compound	symmetry	system	functional	remark	result	expt.
hexagonal close-packed Pd	-	-	optB88-vdW	-	calculated band gap 0.00 eV	Pd (Fm-3m): band gap = 0 eV (a metal, no gap)
AlAu2	Pnma	-	OFR2	doubtful: it includes the strain energy of another functional's geometry	formation energy -0.32 eV per atom	AlAu2 (γ): formation enthalpy = -104.7 kJ/mol
CdI2-type HfS2	-	-	r2SCAN+D3(BJ)	-	volume 22.4 Å³ per atom	-
Cu2SSeSr2Te4Y2	Amm2	-	r²SCAN	-	electron effective mass 0.47 electron masses	-
TaTiIr2Rh2Zn2	P-4m2	2 + 2 superlattice	r²SCAN	-	volume 14.4 Å³ per atom	-
BaS2Sr2Te	Cc	-	HSE	-	formation energy -2.15 eV per atom	-
Pt2AuZn	P4/mmm	-	GGA-PBEsol	-	formation energy -0.25 eV per atom	-
Ag2Cd2CsRbSe4	P-4m2	superlattice, 2/2 stacking	MS-PBEl	doubtful: it includes the strain energy of another functional's geometry	formation energy -0.68 eV per atom	-
Ba2BiOSbSr2	I4mm	superlattice, 1/1 stacking	vdW-DF-cx	doubtful: it includes the strain energy of another functional's geometry	formation energy -1.66 eV per atom	-
SrY2Se4	P2/m	-	PET-MAD-S 1.6+D3(BJ) (machine-learned potential)	-	volume 29.7 Å³ per atom	-
Pd6AlIn	R-3m	2 + 2 superlattice	OFR2	-	calculated band gap 0.00 eV	-
MnSeTe	-	two-dimensional (2D) nanosheet, two monolayers in the same orientation, selenium above tellurium	HSE03	-	density of states within about 0.2 eV of the Fermi level 0.347 states/eV per atom; spin polarisation near the Fermi level 74.34 %; largest spin moment on one atom 3.854 μB	-
Ta6AgAu	P4/mmm	1 + 1 superlattice	LDA	-	density of states within about 0.4 eV of the Fermi level 0.838 states/eV per atom	-
NTi	-	-	PBEsol+DMFT	-	largest lasting moment of a d shell in the paramagnet 0.090 μB; largest instantaneous moment of a d shell 1.426 μB; mass enhancement of the quasiparticles 1.186	-
In2LaRh	Cmcm	-	PBEsol+DMFT	-	largest lasting moment of a d shell in the paramagnet 0.000 μB; largest instantaneous moment of a d shell 1.156 μB; mass enhancement of the quasiparticles 1.028	-
Cu2MgS2Se2Sn	P2	superlattice, 1/1 stacking	SCAN+rVV10	doubtful: it includes the strain energy of another functional's geometry	formation energy -0.65 eV per atom	-
HfZrCuAgSn4	Pm	2 + 2 superlattice	r²SCAN	-	formation energy -0.23 eV per atom	-
YCoFeGe2	I-4m2	-	PET-OMat-S (machine-learned potential)	-	formation energy -0.55 eV per atom	-
Ga4SSe4Te	Imm2	superlattice, 1/1 stacking	r²SCAN	-	density 4.412 g/cm³; mean distance to the nearest neighbour 2.381 Å; lattice constant a 7.031 Å; lattice constant b 7.317 Å; lattice constant c 11.04 Å; mean distance from Te to its 2 nearest neighbours 2.561 Å	-
AgAl2LaPd2	P-3m1	-	r2SCAN+SOC	-	volume 19.5 Å³ per atom	-
Cl6CuInKRb	R-3m	superlattice, 2/2 stacking	LDA	-	density of states within about 0.4 eV of the Fermi level 0.248 states/eV per atom	-
CdMgTe2	P4/mmm	superlattice, 1/1 stacking	optB88-vdW	-	volume 28.3 Å³ per atom	-
Mo2Nb3Ta2	R-3m	-	LDA	doubtful: it includes the strain energy of another functional's geometry	formation energy -0.08 eV per atom	-
BaCoGeSr	Pm	superlattice, 2/2 stacking	GGA-PBEsol	-	volume 31.5 Å³ per atom	-